DFT results

Calculations on TaNb4S4 [I4/m] with r2SCAN yield a modulus of rigidity of 67 GPa and a modulus of elasticity of 175 GPa. With r2SCAN, we obtain for ordered ZnSe$_{0.875}$S$_{0.125}$ [No. 216] a net spin moment of 0.00 μ_B/atom.